Calculated properties

[r²SCAN+rVV10 on rescaled rev-vdW-DF2 geometries] Mo in place of one Ti atom 5.1 Å below the Si/Ti-terminated Ti5Si3(0001) surface (remark: the same calculation in rev-vdW-DF2 missed its lab check on pure metals; the slab may have a lower magnetic state): substitutional energy of Mo at the Ti site (μ_Mo and μ_Ti from the pure solids) = 0.82 eV
[RPBE on rescaled rev-vdW-DF2 geometries] one substitutional hafnium atom on the molybdenum sublattice 2.3 Å beneath the Mo/Si-terminated (110) facet of tetragonal-phase MoSi₂ (remark: the same calculation in rev-vdW-DF2 missed its lab check on pure metals): substitutional energy of Hf at the Mo site (μ_Hf and μ_Mo from the pure solids) = 0.92 eV, segregation energy E_seg with respect to the same type of site at a depth of 4.6 Å (negative if this site is favoured) = -0.14 eV
[r²SCAN+rVV10 on rescaled rev-vdW-DF2 geometries] In in place of one Si atom 5.0 Å below the Ni/Si-terminated NiSi(010) surface, axes b < a < c (remark: the same calculation in rev-vdW-DF2 missed its lab check on pure metals): ΔE_sub (In from InH₃(g) − 3/2 H₂(g), Si to Si(s)) = -0.64 eV
[r²SCAN+rVV10 on rescaled rev-vdW-DF2 geometries] Mo substituting for one Si atom in the outermost layer of the Si/Ti-terminated C54-TiSi₂(131) surface, axes a < b < c (remark: the same calculation in rev-vdW-DF2 missed its lab check on pure metals): substitutional energy of Mo at the Si site (μ_Mo and μ_Si from the pure solids) = 1.79 eV, segregation energy E_seg with respect to the same type of site at a depth of 4.6 Å (negative if this site is favoured) = 0.03 eV
[rev-vdW-DF2] substitutional Hf on the Ta site 0.9 Å below the N-terminated ε-TaN(101̄1) surface (remark: this method missed its lab check on pure metals): substitutional energy of Hf at the Ta site (μ_Hf and μ_Ta from the pure solids) = -0.96 eV, segregation energy E_seg with respect to the same type of site at a depth of 3.3 Å (negative if this site is favoured) = -0.29 eV